First-principles data

Compound, Theory, Remark, Result
one yttrium atom on an unsupported 1H-MoSe2 monolayer with two neighbouring columns of selenium removed, RPBE on r2SCAN+rVV10 geometries, "not checked against measurements; a trap on the path costs more to leave; the highest hop lies on one face, not in the crossing; leaving the opening costs more", "ΔE‡ for passage through the sheet, relative to the landing site 0.64 eV"
one Pb atom on free-standing monolayer 1T-SnS2 with one S vacancy in the upper face, RPBE on r2SCAN+rVV10 geometries, not checked against measurements, "through-layer migration barrier for an atom landing on the upper face, relative to its landing site 0.90 eV; ΔE‡ for upward passage through the sheet, relative to the landing site on the lower face 0.97 eV"
"single Ti atom on S-deficient freestanding monolayer 1T-ZrS2, with a closest pair of S atoms removed from the top and bottom surfaces", HSE06+rVV10 on r2SCAN+rVV10 geometries, not checked against measurements; the empty opening is metastable; assumes that the spin changes freely, "ΔE‡ for passage through the sheet, relative to the landing site 1.28 eV"
lone iron adatom on suspended monolayer 1H-WSe2 with one oxygen dopant replacing an Se atom of the upper face, rev-vdW-DF2 on r2SCAN+rVV10 geometries, not checked against measurements; assumes that the spin changes freely, "through-layer migration barrier for an atom landing on the upper face, relative to its landing site 0.98 eV; ΔE‡ for upward passage through the sheet, relative to the landing site on the lower face 1.08 eV"
"one Pd atom adsorbed on a freestanding 1H-MoS2 monolayer bearing one upper-surface V_S, at 6% biaxial tension", r2SCAN+rVV10, "not checked against measurements; from below, a trap on the path costs more to leave", "through-layer migration barrier for an atom landing on the upper face, relative to its landing site 2.02 eV; ΔE‡ for upward passage through the sheet, relative to the landing site on the lower face 0.51 eV"
one Zr atom on unsupported 1T-PtSe2 monolayer with one missing Pt atom, r2SCAN+rVV10, "not checked against measurements; may not be converged; the atom pulls one of the sheet's from its place; from below, a trap on the path costs more to leave; leaving the opening costs more", "through-layer migration barrier for an atom landing on the upper face, relative to its landing site 6.19 eV; ΔE‡ for upward passage through the sheet, relative to the landing site on the lower face 0.85 eV"
"one Co atom on free-standing monolayer 1T-PtS2 with two S vacancies, one in each face and as close as they can be", r2SCAN+rVV10, not checked against measurements; the empty opening is metastable; assumes that the spin changes freely; leaving the opening costs more, "ΔE‡ for passage through the sheet, relative to the landing site 0.68 eV"
lone bismuth adatom on suspended monolayer 1H-MoSe2 with one oxygen dopant replacing an Se atom of the upper face, rev-vdW-DF2 on r2SCAN+rVV10 geometries, not checked against measurements; assumes that the spin changes freely, "through-layer migration barrier for an atom landing on the upper face, relative to its landing site 4.98 eV; ΔE‡ for upward passage through the sheet, relative to the landing site on the lower face 4.79 eV"